First-principles data

MoO<sub>2</sub>H⁻ formation by electron attachment to gas-phase MoO<sub>2</sub>HCl with loss of a neutral chlorine atom by ωB97M-V//ωB97X-D3(BJ) (remark: not checked against measurements) => thermochemical threshold energy at 0 K 2.09 eV
amorphous In-Ga-Zn oxide (In:Ga:Zn = 4:2:3), O atom (neighbours Ga at 1.87 Å (which has 4 O), In at 2.22 Å (6 O), In at 2.32 Å (6 O)), defect-free, quenched sample 1, 1 eV broadening, energy scale calibrated to ZnO's measured peak by r2SCAN with a full core hole (remark: not checked against measurements; a learned potential made the glass) => peak cross-section of the O K-edge absorption (1st of 2 peaks) 1.06 Mb, peak cross-section of the O K-edge absorption (2nd of 2 peaks) 0.91 Mb
amorphous mixed oxide of indium, gallium and zinc in the atomic proportions 4:1:1, In atom (bonded to 6 O at 2.12 to 2.24 Å), sample 2, generated by quenching, no defect introduced by r2SCAN with semicore states (remark: such values missed their lab check, which had only other elements; a learned potential made the glass) => quadrupole coupling C_Q of ¹¹⁵In 160 MHz
single W atom on free-standing ML 1H-WSe<sub>2</sub> with a pair of nearest-neighbour vacant Se columns by rev-vdW-DF2 on r2SCAN+rVV10 geometries (remark: not checked against measurements; leaving the opening costs more) => barrier to pass through the sheet from where it lands 1.11 eV
theta-Al<sub>2</sub>O<sub>3</sub>, vacancy-mediated germanium diffusion on the aluminum sublattice, path: the lowest for long-range travel along one line, charge -2 by DFT (r2SCAN) (remark: not checked against measurements) => lowest principal value of the saddle's elastic dipole less the ground state's orientation average (positive if it expands the crystal) -7.8 eV, middle principal value of the saddle's elastic dipole less the ground state's orientation average (positive if it expands the crystal) -4.6 eV, highest principal value of the saddle's elastic dipole less the ground state's orientation average (positive if it expands the crystal) 7.3 eV
gaseous InMe3(NH3)⁻, doublet, in loosely held pieces, anion of: amminetrimethylindium by ωB97X-D3(BJ) (remark: the ion is at best metastable) => shortest In-C distance 2.233 Å, In-N distance 4.238 Å
amorphous Ga2O3, O atom (neighbours Ga at 1.87 Å (which has 3 O), Ga at 1.87 Å (4 O), Ga at 1.94 Å (5 O); 2.42 Å from the defect) at an O vacancy (charge 0; the missing O was bonded to 3 Ga; nearest metals Ga at 1.3 Å, Ga at 1.7 Å, Ga at 3.0 Å, Ga at 3.2 Å and Ga at 3.3 Å) by HSE06 on r2SCAN geometries (remark: such values missed their lab check; a learned potential made the glass; includes a lasting rearrangement of the glass) => quadrupole coupling C_Q of ¹⁷O 5.99 MHz, field-gradient asymmetry η 0.29
Si<sub>0.5</sub>Ge<sub>0.5</sub>(100)-(2×1) slab with one H adsorbed on each atom of the surface dimers, reaction Ge-H* + Si2H6 → Ge-SiH3* + SiH4, surface cell area 1.22 nm² by r2SCAN+rVV10 (remark: this method missed its lab check on barriers; one random arrangement of the alloy) => activation barrier (from the adsorbed state) 2.10 eV, transition-state energy (relative to the separated reactants) 1.74 eV
HI on the Si-terminated IrSi(011) surface (axes b < a < c) by rev-vdW-DF2 (remark: some starts fell apart, so it may be short-lived) => shortest bond from adsorbate I to surface Ir 2.96 Å, I-H bond length within the adsorbate 1.67 Å
amorphous Ga-Zn-O with Ga:Zn = 5:1, Ga atom (bonded to 4 O; 2.90 Å from the defect) at interstitial H (charge -1; as H on metal; nearest metals Ga at 1.7 Å, Ga at 2.0 Å, Ga at 2.2 Å, Ga at 2.7 Å and Ga at 2.9 Å) by DFT (r2SCAN) (remark: such values missed their lab check; a learned potential made the glass; usually not the lowest form at this charge) => quadrupole coupling C_Q of ⁷¹Ga -18.1 MHz, field-gradient asymmetry η 0.66
solid Ba(C5Me5)2(thf)2, molecular crystal, SG C2/c, 4 f.u./primitive cell by rev-vdW-DF2 (remark: this method missed its lab check on differences between like compounds; this functional's sublimation energies depend on the pseudopotentials) => static sublimation energy (no vibrations) 188.5 kJ/mol, sublimation enthalpy at 298 K (estimated as the static energy minus 2RT) 183.5 kJ/mol, energy to separate the crystal into unrelaxed molecules 202.1 kJ/mol, energy change of a free molecule on relaxing from its shape in the crystal -13.7 kJ/mol
amorphous HfO<sub>2</sub> surface with an OH density of 6.7 nm⁻², reaction MoCl5 → MoCl4* + Cl* at a full inhibitor layer of acetylacetone (enol) (bound by Hacac + OH* → C5H7O2* + H2O; 3.3 per nm²), less one molecule per cell,, at a gas pressure of 10 Pa, in a 1.19 nm² simulation cell by transition-state theory on HSE06-D3(BJ)//r2SCAN+rVV10 (remark: not checked against measurements; from a constrained structure, not a true saddle; its electronic state is in doubt; one patch of a glass that a learned potential made; the top may be a constrained point on the way into the layer; with estimated vibrations) => log10 of the rate constant of the reaction from the adsorbed state in s⁻¹ (400 °C) 9.1
ZnInGaO4 (space group R3m), Ta on Zn's site, ordered model, charge +3, no free-carrier scattering, 1e20 defects/cm³ by HSE06 (partly with r2SCAN force constants) + T-matrix and Boltzmann transport (remark: the same calculation in r2SCAN missed its lab check on dopants that give free carriers; the real, disordered material conducts heat much less well) => mean phonon-defect scattering rate from the mass change alone (0.5 THz) 0.016 ns⁻¹, mean phonon-defect scattering rate from the mass change alone (1 THz) 0.32 ns⁻¹, mean phonon-defect scattering rate from the mass change alone (1.5 THz) 2.7 ns⁻¹, mean phonon-defect scattering rate from the mass change alone (2 THz) 26 ns⁻¹, mean phonon-defect scattering rate from the mass change alone (3 THz) 40 ns⁻¹, mean phonon-defect scattering rate from the mass change alone (4 THz) 47 ns⁻¹
Zn + La system (two neutral atoms in free space), lowest state found, a positive value means La is the positive end of the dipole by scalar-relativistic r2SCAN => dipole moment (2.2 Å apart) 2.07 D, dipole moment (2.4 Å apart) 1.50 D, dipole moment (2.6 Å apart) 1.21 D
methylated amorphous SiO<sub>2</sub> as a model for SiOCH, with 2.8 Si–CH<sub>3</sub> nm⁻² and 1.4 OH nm⁻², SiH3(NSi2H6) adsorbed, surface cell area 1.45 nm² by optB88-vdW//r2SCAN+rVV10 (remark: not checked against measurements; one patch of a glass that a learned potential made; the slab may have a lower form) => molecular adsorption energy (negative if bound) -0.77 eV
[Co(C<sub>2</sub>H<sub>3</sub>N<sub>3</sub>)(H<sub>2</sub>O)<sub>5</sub>]³⁺ dissolved in water, octahedral, singlet, ligand bound by 1 ring N, protonated at ring N; ligand, in any protonation state: 1,2,4-triazole by B3LYP-D4/C-PCM with no outer waters => O-H bond length of the most positive H 0.975 Å, zero-point energy 510.4 kJ/mol, coordination number of Co 6
HCN adsorbed on Al-terminated RuAl(100) by optB88-vdW//rev-vdW-DF2 (remark: the same calculation in rev-vdW-DF2 missed its lab check on binding energies) => harmonic free energy of adsorption at 10 Pa (200 °C) -0.23 eV, harmonic free energy of adsorption at 10 Pa (300 °C) 0.04 eV, harmonic free energy of adsorption at 10 Pa (400 °C) 0.30 eV
4H-SiC, nearest-neighbor F<sub>i</sub>–O<sub>C</sub> pair, 4H polytype, charge 0, spin 1/2, on the quasi-cubic site of C, about Cs symmetry, nucleus: O with 2 Si at 1.63 Å, part of the defect, 2.94 Å from the atom with the most spin by r2SCAN on HSE06 geometries => quadrupole coupling eQVzz/h of ¹⁷O -5.85 MHz, net spin on the atom (in its Voronoi cell) 0.011 electrons
gaseous SiH2FBr, name: bromofluorosilane by ωB97M-V//ωB97X-D3(BJ) => Si 3p share of the extra electron's orbital in the relaxed anion 49 %, Br 4p share of the extra electron's orbital in the relaxed anion 20 %, Si 3s share of the extra electron's orbital in the relaxed anion 18 %, F 2p share of the extra electron's orbital in the relaxed anion 7 %, root-mean-square radius of the extra electron's orbital in the relaxed anion 1.9 Å
interstitially incorporated B in amorphous Ta<sub>2</sub>N, atom relaxed after insertion at the largest voids, unweighted mean over sites by RPBE on r2SCAN geometries (remark: not checked against measurements; a learned potential made the glass; the glass settled further at some sites) => solution energy (against bulk B) -0.44 eV
hcp Sr (space group P63/mmc), r2SCAN structure by LAK => mean Fermi velocity 4.84 ×10⁵ m/s
rhombohedral LaAlO<sub>3</sub>, N<sub>O</sub> center, charge state -1 by DFT (r2SCAN) (remark: such values missed their lab check) => initial-state O 1s binding-energy shift from the perfect crystal (mean over 2 atoms 2.7 Å from the defect's centre) -0.18 eV, initial-state O 1s binding-energy shift from the perfect crystal (mean over 6 atoms 2.8 Å from the defect's centre) -0.17 eV, initial-state O 1s binding-energy shift from the perfect crystal (one atom 3.6 Å from the defect's centre) -0.09 eV, initial-state O 1s binding-energy shift from the perfect crystal (one atom 3.8 Å from the defect's centre) -0.19 eV
gaseous GeF2(OH), name: difluoro(hydroxo)germanium by ωB97X-D3(BJ) => shortest Ge-F distance (center to ligand) 1.728 Å, longest Ge-F distance (center to ligand) 1.739 Å, Ge-O distance 1.764 Å, F-Ge-F angle 106 degrees, smallest F-Ge-O angle 105 degrees, largest F-Ge-O angle 108 degrees
gaseous Ru(CO)3(N2), name: tricarbonyl(dinitrogen)ruthenium by ωB97M-V//ωB97X-D3(BJ) (remark: not checked against measurements) => vertical ionization energy 7.86 eV, vertical electron affinity 1.02 eV, adiabatic electron affinity 1.34 eV, anion vertical detachment energy 1.88 eV